formula	space group	method	result
ZnO (zinc monoxide)	R3m, No. 160	r2SCAN	elastic constant (C11) 213 GPa; elastic constant (C12) 128 GPa; elastic constant (C13) 109 GPa; elastic constant (C33) 231 GPa; elastic constant (C44) 36.6 GPa; elastic constant (C14) -11.4 GPa
C14H11F2N3S	P-1, No. 2	r2SCAN+rVV10 shifted to the HSE06 gap	onset of direct absorption at 1 per μm 4.32 eV; calculated onset above band gap 0.03 eV; onset of direct absorption at 10 per μm 4.32 eV; direct absorption at 589 nm 0.00 per μm; efficiency of an ideal solar cell 0.5 μm thick by direct absorption 0.0 %